First-principles data

At the optB88-vdW level, Ca$_2$IrRhZn$_4$ in Amm2 (remark: doubtful: it includes the strain energy of another functional's geometry) shows an energy of mixing from CaRhZn2 and CaIrZn2 in the Cmcm structure of -0.094 meV/atom.